- SiH2(NEt2)2 adsorbed on β-Si3N4(0001) with 6.0 OH and 6.0 NH per nm², coverage 0.67 per nm², intact: r2SCAN+rVV10 (remark: the surface is metastable, as it has a lower form) shortest hydrogen bond (O-H···N, from the surface's H to the acceptor) 1.63 Å, largest change in Si-N bond length on adsorption 0.051 Å, largest change in C-N bond length on adsorption 0.025 Å
- MeNHNH2 adsorbed on hydroxylated α-Al2O3(0001), with 15.3 bridging OH per nm², coverage 0.73 per nm², intact: r2SCAN+rVV10 shortest hydrogen bond (O-H···N, from the surface's H to the acceptor) 1.81 Å, largest change in N-H bond length on adsorption 0.014 Å
- C2F4 on α-cristobalite SiO2(101) with 4.9 single silanols per nm², not dissociated, surface concentration 0.61E14 cm-2: r2SCAN+rVV10 (remark: at best metastable, as a reacted form is lower in r2SCAN+rVV10) shortest hydrogen bond (O-H···F, from the surface's H to the acceptor) 2.17 Å, largest change in C-F bond length on adsorption 0.012 Å, largest change in C-C bond length on adsorption -0.001 Å